DFT results

[r²SCAN] orthorhombic Ca2Y3Mg2 (Cmmm): modulus of hydrostatic compression = 27.4 GPa